YPt₅ (Cmmm) by r2SCAN -> CIE L* 80, a* (CIELAB colour) 1, CIELAB yellow-blue coordinate b* -1, CIELAB chroma C* 1
Gd₃TaO₇ (Cmcm) by r2SCAN -> shear modulus G 88.1 GPa, E 220 GPa, Poisson ratio 0.25, density ρ 8.53 g/cm³, bulk modulus (K) 143 GPa, universal anisotropy index (5G_V/G_R + K_V/K_R − 6) 0.22
Cs₂Th(NO₃)₆ (P2₁/c) by HSE06 -> calculated band-gap energy 5.81 eV
FrPtAtO₆ (P312) by r2SCAN -> basal-plane hole effective mass 3.2 m0, m_h* (∥ c) 10 m0